Calculations on BaSiF6(11-20) on top of WSe2(0001) with r²SCAN+rVV10 yield an ideal work of separation (W_sep) of 0.265 J/m2, a shortest interatomic distance across the interface of 3.01 Å and an interface dipole barrier of 0.195 eV.
With r²SCAN+rVV10, we obtain for Ta2N(10-10) on top of Cu(100), lattice match 3 an ideal work of separation (W_sep) of 3.67 J/m2, a shortest interatomic distance across the interface of 2.04 Å and a ΔΦ (Ta2N relative to Cu) of -0.342 eV.
With r²SCAN+rVV10, we obtain for P4/mmm MnIr(112) on P-4m2 HgCdTe2(112) [zincblende (110)] (remark: this method failed a lab check: work of separation) an ideal work of separation (W_sep) of 1.92 J/m2.
Calculations on AlGaN2(110) [wurtzite (10-10)] on top of YVO4(110), lattice match 2 with r²SCAN+rVV10 yield an ideal work of separation (W_sep) of 1.61 J/m2, a shortest interatomic distance across the interface of 1.80 Å and an interface dipole barrier of 0.354 eV.
With r²SCAN+rVV10, we obtain for Ir(111) on top of HgIn(01-12) an ideal work of separation (W_sep) of 3.05 J/m2, a shortest interatomic distance across the interface of 2.71 Å and a ΔΦ (Ir relative to HgIn) of 1.52 eV.
With r²SCAN+rVV10, we obtain for As2S3(010) on top of BaSnO3(110) an ideal work of separation (W_sep) of 0.731 J/m2, a shortest interatomic distance across the interface of 1.86 Å and an interface dipole barrier of 0.178 eV.
With r²SCAN+rVV10, we obtain for KF(100) on top of B6O(10-11), lattice match 2 an ideal work of separation (W_sep) of 1.07 J/m2, a shortest interatomic distance across the interface of 1.43 Å and an interface dipole barrier of -3.60 eV.
With r²SCAN+rVV10, we obtain for TiSi2(010) (Fddd) on top of bcc W(110) an ideal work of separation (W_sep) of 4.40 J/m2, a shortest interatomic distance across the interface of 2.41 Å and a ΔΦ (TiSi2 relative to W) of -0.560 eV.